First-principles data

## As2Te3 (C2/m), sheet, 1 layer
PBE0@PBE results
E_vac − E_VBM: 5.3 eV

## Ge4Si3C (P3m1), (11-20) surface, 7.6 Å film
PW91 results
E_vac − E_VBM: 4.7 eV

## Li4SiGeO6(010) surface (Cm), 4.7 Å thin film
HSE06@PBE results
E_vac − E_VBM: 7.2 eV

## α-gallium sesquioxide(0001) surface (R-3c), 4.5 Å thin film
r²SCAN+D3(BJ) results
E_vac − E_VBM: 6.3 eV

## Ga3InAl2Sb6(010) surface (Cm), 13.1 Å thin film
DFT (LDA) results
E_vac − E_VBM: 4.8 eV

## SnGeO4 (Cmmm), (010) surface, 6.6 Å film
WC results
E_vac − E_VBM: 7.6 eV

## AlGa3As4(11-20) surface (P3m1), 8.0 Å thin film
HSE06+D3(BJ) results
E_vac − E_VBM: 5.7 eV

## ZnMgO2(11-20) surface (P3m1), 6.5 Å thin film
DFT-PBEsol results
E_vac − E_VBM: 5.7 eV

## AlGa2AsSb2(11-20) surface (P3m1), 4.2 Å thin film
hybrid DFT (HSE06) results
E_vac − E_VBM: 5.5 eV

## Cu3KS2(100) surface (C2/m), 19.8 Å thin film
LAK results
E_vac − E_VBM: 3.5 eV

## diamond cubic elemental silicon(111) surface, slab thickness 12.6 Å, H-passivated
SCAN results
E_vac − E_VBM: 4.9 eV

## BN (P-6m2), sheet, 4 layers
AM05 results
remark: doubtful
E_vac − E_VBM: 6.0 eV